Within DD-r2SCAN, Ca on Hf's site next to interstitial F in monoclinic HfO2 (P21/c) (net spin 0 μB at charge -1 and 1 μB at charge -2) (remark: the same atoms are lower as another defect; it has rearranged away from the named sites; one charge is never the lowest (negative U)) is found to have a transition level ε(−/2−) measured from the VBM of 2.96 eV and a transition level ε(−/2−) measured down from the CBM of 3.62 eV. The P_Si–Ge_Si complex in beta-Si3N4 (M_tot = 1 μ_B at q = 0, M_tot = 0 μ_B at q = -1, metastable state at q = 0) was studied in DFT (r2SCAN) (remark: one charge is never the lowest (negative U); it has rearranged away from the named sites; this method missed its lab check), where its transition level ε(0/−) measured from the VBM equals 2.28 eV and its transition level ε(0/−) measured down from the CBM equals 2.71 eV. The Si vacancy adjacent to a vanadium-for-Si substitution in 4H-SiC (on a hexagonal Si lattice site and a quasi-cubic Si lattice site, respectively, total spin moment 1 μB in the 0 charge state and 2 μB in the -1 charge state) was studied in HISS (remark: the same atoms are lower as another defect; the spin is unsure; may be a broken-symmetry spin state; this method missed its lab check), where its transition level ε(0/−) measured from the VBM equals 1.98 eV and its transition level ε(0/−) measured down from the CBM equals 1.70 eV. Within hybrid DFT (HSE06), a Pd_Zr center in baddeleyite (ZrO2) (total magnetic moment 0 μB for q = 0 and 1 μB for q = -1) is found to have a transition level ε(0/−) measured from the VBM of 2.27 eV and a transition level ε(0/−) measured down from the CBM of 3.02 eV. Within DD-r2SCAN, a N_O center in HfZrO4 (Pc) (at an O site coordinated by 2 Hf and 2 Zr (mean distance 2.19 Å), magnetic moment 0 μB in charge state +5 and 1 μB in charge state +4, metastable configuration in charge state +5) (remark: it has rearranged away from the named sites; one charge is never the lowest (negative U); an unsure charge correction; a lower structure may be missing; the host itself traps this carrier about as well) is found to have a transition level ε(5+/4+) measured from the VBM of 0.50 eV and a transition level ε(5+/4+) measured down from the CBM of 5.83 eV. A P_Si center in sinoite (Si2N2O) (total magnetic moment 1 μB for q = 0 and 0 μB for q = -1) was studied in HISS (remark: one charge is never the lowest (negative U); it has rearranged away from the named sites; this method missed its lab check), where its transition level ε(0/−) measured from the VBM equals 4.48 eV and its transition level ε(0/−) measured down from the CBM equals 2.95 eV. The F_i–V_In complex in cubic In2O3 (indium site having 6 oxygen neighbours, mean distance 2.19 Å, excess of spin-up over spin-down worth 2 μB at charge 0 and 1 μB at charge -1) was studied in DFT (r2SCAN) (remark: the same atoms are lower as another defect; one charge is never the lowest (negative U); this method missed its lab check), where its transition level ε(0/−) measured from the VBM equals 1.37 eV and its transition level ε(0/−) measured down from the CBM equals 0.30 eV. Within hybrid DFT (HSE06), interstitial Ni in rhombohedral YOF (R-3m) (remark: a lower state may be missing; less sure for a partly filled d or f shell; the carriers may be the host's own; a charge may not be stable; the host's gap may be too narrow; this method missed its lab check) is found to have a transition level ε(3+/2+) measured from the VBM of 0.61 eV and a transition level ε(3+/2+) measured down from the CBM of 6.02 eV. An Au_i center in corundum-type Ga2O3 was studied in hybrid DFT (HSE06) (remark: a lower state may be missing; spin-orbit coupling matters here, and is left out; less sure for a partly filled d or f shell; the host's gap may be too narrow; the guest may have taken a host atom's site; this method missed its lab check), where its transition level ε(4+/3+) measured from the VBM equals 1.42 eV and its transition level ε(4+/3+) measured down from the CBM equals 3.22 eV. Within DD-RSH-CAM, As on Nb's site in B-Nb2O5 (C2/c) (remark: the carriers may be the host's own; a charge may not be stable) is found to have a transition level ε(2+/0) measured from the VBM of 2.09 eV and a transition level ε(2+/0) measured down from the CBM of 2.73 eV. The V_C–Be_C complex in C (Fd-3m) (total magnetic moment 1 μB for q = +1 and 0 μB for q = 0) was studied in DFT (r2SCAN) (remark: one charge would lose its carrier to a band; this method missed its lab check), where its transition level ε(+/0) measured from the VBM equals -0.26 eV and its transition level ε(+/0) measured down from the CBM equals 4.62 eV. Se on O's site in wurtzite ZnO (P63mc) (in its lowest form at each charge) was studied in hybrid DFT (HSE06) (remark: one charge is only metastable; not checked against measurements), where its transition level ε(+/0) measured from the VBM equals 0.32 eV, its rate of change with pressure of ET − EV for the (+1/0) level equals -9 meV/GPa and its pressure coefficient of the energy separation from the (+1/0) level up to the CBM equals 25 meV/GPa. Within HSEsol, Cd on Ga's site next to interstitial Li in wurtzite GaN (P63mc) (in its lowest form at each charge) (remark: not checked against measurements) is found to have a transition level ε(+/0) measured from the VBM of 0.05 eV, a rate of change with pressure of ET − EV for the (+1/0) level of -1 meV/GPa and a pressure coefficient of the energy separation from the (+1/0) level up to the CBM of 38 meV/GPa. Within hybrid DFT (HSE06), a Na_Al center in α-Al2O3 (total magnetic moment 1 μB for q = -1 and 0 μB for q = -2) is found to have a transition level ε(−/2−) measured from the VBM of 1.52 eV and a transition level ε(−/2−) measured down from the CBM of 6.59 eV. A Hg_Ge center in tetragonal GeO2 (total magnetic moment 1 μB for q = -1 and 0 μB for q = -2) was studied in HISS (remark: this method missed its lab check), where its transition level ε(−/2−) measured from the VBM equals 2.90 eV and its transition level ε(−/2−) measured down from the CBM equals 2.14 eV. Within r2SCAN+rVV10 with HSE06 band edges, a Zr_Ga center in GaAlSb2 (P-4m2) (chemically ordered alloy) (remark: spin-orbit coupling matters here, and is left out; less sure for a partly filled d or f shell; this method missed its lab check) is found to have a transition level ε(+/0) measured from the VBM of 0.66 eV and a transition level ε(+/0) measured down from the CBM of 0.44 eV. Interstitial Ru in InAlP2 (P-4m2) was studied in DD-RSH-CAM (remark: a lower state may be missing; less sure for a partly filled d or f shell; a charge may not be stable; this method missed its lab check), where its transition level ε(0/2−) measured from the VBM equals 2.24 eV and its transition level ε(0/2−) measured down from the CBM equals 0.13 eV. Within G0W0@r2SCAN + r2SCAN+rVV10 relaxation energies, a Co_Mo center in α-MoTe2 (remark: less sure for a partly filled d or f shell; not converged with the cell's size; not checked against measurements) is found to have a transition level ε(+/0) measured from the VBM of 0.22 eV. Within G0W0@r2SCAN + r2SCAN relaxation energies, a Ta_i center in HfSiO4 (I41/amd) (remark: a lower state may be missing; spin-orbit coupling matters here, and is left out; less sure for a partly filled d or f shell; an unsure finite-size correction; the host's gap may be too narrow; not converged with the cell's size; not checked against measurements) is found to have a transition level ε(5+/4+) measured from the VBM of 2.54 eV, a transition level ε(4+/3+) measured from the VBM of 3.30 eV, a transition level ε(3+/2+) measured from the VBM of 4.19 eV and a transition level ε(4−/5−) measured from the VBM of 7.08 eV. Within HSE06 + a hydrogenic model with r2SCAN's band mass, Se on As's site in Ga7AlAs8 (F-43m) (an ordered alloy, on the 16e site with 1 Al + 3 Ga neighbours at a mean 2.45 Å) (remark: spin-orbit coupling matters here, and is left out; this method missed its lab check) is found to have a transition level ε(+/0) measured from the VBM of 1.48 eV and a transition level ε(+/0) measured down from the CBM of 0.00 eV. Within r2SCAN with HSE06 band edges, Ba on Y's site in YAl3N4 (Cm) (an ordered alloy) (remark: the host's gap may be too narrow; this method missed its lab check) is found to have a transition level ε(+/0) measured from the VBM of 0.91 eV, a transition level ε(+/0) measured down from the CBM of 2.80 eV, a transition level ε(0/−) measured from the VBM of 1.56 eV and a transition level ε(0/−) measured down from the CBM of 2.15 eV. An Al_i center in 2H-WS2 (P63/mmc) was studied in hybrid DFT (HSE06) (remark: a lower state may be missing; a charge may not be stable; this method missed its lab check), where its transition level ε(3+/2+) measured from the VBM equals 0.00 eV. Within DFT (r2SCAN), a Rh_Ga center in zinc-blende GaAs (global-minimum configuration found for each charge state) (remark: the spin is unsure) is found to have a transition level ε(+/0) measured from the VBM of 0.29 eV, a rate of change with pressure of ET − EV for the (+1/0) level of -1 meV/GPa and a pressure coefficient of the energy separation from the (+1/0) level up to the CBM of 112 meV/GPa. an extra Ir atom in amorphous Nb2O5 (mean over cells' lowest sites) was studied in DD-PBE0 on r2SCAN geometries (remark: not checked against measurements; a learned potential made the glass; a charge between them is left out, as it didn't stay on the guest), where its transition level ε(+/−) measured from the VBM equals 3.68 eV.